First-principles data

orthorhombic MoAg (Cmmm); PET-MAD-S 1.6 (machine-learned potential); formation energy per atom: 0.56 eV per atom
orthorhombic MgHg3S4 (Amm2); PBE0@PBE; computed electronic band gap: 1.72 eV
tetragonal ZnSn3O4 (P4mm); MACE-MPA-0+D3(BJ) (machine-learned potential) (remark: without LO-TO splitting); top zone-centre optical mode: 529 1/cm
monoclinic Pt4SSe4Te3 (Pm); DFT-LDA (remark: doubtful: it includes the strain energy of another functional's geometry); formation energy per atom: -0.35 eV per atom
TiV4CuBi2 (I4/mcm); GGA-PBE; formation energy per atom: 0.26 eV per atom
trigonal Cd2SSe (P3m1); PBEsol+D3(BJ); computed electronic band gap: 0.74 eV
cubic ZrS2 (Pa-3); r2SCAN meta-GGA (remark: doubtful: it includes the strain energy of another functional's geometry); total-energy difference E − E_Fm-3m: -31.55 meV/atom
orthorhombic PbO (Pmn2_1); PBE0@PBE (remark: doubtful: the step to a band edge, which was taken from another method's bands, may not hold here); computed electronic band gap: 3.28 eV [measured: PbO (tetragonal, P4/nmm): band gap 1.9 eV (indirect)]
CdZnO2 (P3m1), -2% biaxial strain in the (0001) plane; GGA-PBEsol; lattice constant a: 3.312 Å; cell parameter along the c axis: 5.743 Å; ρ: 6.384 g cm⁻³; average nearest-neighbor distance ⟨dNN⟩: 2.008 Å; shortest bond length from Cd to its first coordination sphere: 2.159 Å; longest Cd bond length in the first coordination shell: 2.183 Å
trigonal MnFePtNi9 (P3m1), (0001) biaxial strain, ε∥ = -2.4%, ε⊥ = 0; GGA-PBEsol; average nearest-neighbor distance ⟨dNN⟩: 2.427 Å; shortest bond length from Ni to its first coordination sphere: 2.415 Å; longest Ni bond length in the first coordination shell: 2.524 Å
tetragonal Hf2ZrTiO8 (I-42m), uniaxial [110] strain of +1%; r2SCAN meta-GGA; harmonic average of the effective mass of holes over crystal directions: 1.663 m₀; total energy per atom referenced to zero strain: -0.254 meV/atom; σ (uniaxial, tension positive): -0.673 GPa
orthorhombic Li2FeO3 (Cmc2_1), -2% isotropic strain within the (100) plane; GGA-PBEsol (remark: doubtful: the cells may differ in a second way, such as a distortion that only some of them made, so their differences needn't come from the stated change); lattice constant a: 9.439 Å; ρ: 3.064 g cm⁻³; average nearest-neighbor distance ⟨dNN⟩: 1.803 Å; shortest bond length from Li to its first coordination sphere: 1.897 Å; longest Li bond length in the first coordination shell: 2.072 Å; εzz (z normal to the (100) plane): 4.929 %
tetragonal K3Ta2NbO9 (P4/mmm), [100], [001] shear strain component = +4.5%; GGA-PBEsol; total energy per atom referenced to zero strain: 7.832 meV/atom; τ: 4.420 GPa
monoclinic HfTiNb2Si4 (Pm), +1.5% isotropic strain within the (100) plane; DFT-LDA; mean density of states in a window of roughly ±0.2 eV centred on EF: 0.525 states/eV per atom
rhombohedral Hf3Zr2N5 (R-3m), -1.5% isotropic strain within the (0001) plane; WC; mean density of states in a window of roughly ±0.2 eV centred on EF: 0.330 states/eV per atom
CdTe, [001] axis strained by +1%, remaining dimensions unchanged; PET-OMAD-S (machine-learned potential); lowest optical phonon frequency at Γ (imaginary shown as negative): 140.7 1/cm
orthorhombic HfNb3O8 (Cmmm); GGA-PBE; formation energy per atom: -2.72 eV per atom
monoclinic GaAlN2 (Cm), +1% isotropic strain within the (010) plane; GGA-PBE; volume per atom: 11.4 Å^3/atom
K2MnF6 (Fm-3m); rVV10+U; net magnetic moment μ: 0.33 Bohr magnetons per atom
Cs3BrI2 (P4/mmm), +1.5% biaxial strain in the (001) plane; MACE-MPA-0 (machine-learned potential); total energy per atom referenced to zero strain: 1.560 meV/atom; average in-plane stress (σxx + σyy)/2 (tensile > 0): 0.341 GPa
monoclinic Ti3CrCN3 (Cm), uniaxial [001] strain of -1%; CHGNet 0.3.0 (machine-learned potential); volume per atom: 9.4 Å^3/atom
AlSb, in the GaSb lattice; GGA-PBEsol; B0: 61 GPa [measured: unstrained AlSb (F-43m): bulk modulus 59.4 GPa (300 K)]
GeCrTe3, sheet; revPBE; maximum site-projected spin moment: 3.095 Bohr magnetons
trigonal WMo3S3Se5 (P3m1); PBE+D3(BJ); volume per atom: 18.8 Å^3/atom